DFT results

| crystal | system | theory | remark | mean internuclear distance r of the bonds taking part in the stretch [Å] |
|---|---|---|---|---|
| α-cristobalite SiO2(101) with 4.9 single silanols per nm² | band of the Si-O stretch of OH bonded to Hf and Si (one mode per cell) at the reacting site after the step O-HfCl(OH)2* + H2O → O-Hf(OH)3* + HCl (earlier: HfCl4 binds at O-H and loses Cl as HCl, then H2O replaces the grafted group's Cl with OH, releasing HCl (twice)), 1.6 nm² cell | rev-vdW-DF2 | the product may have lower forms | 1.682 |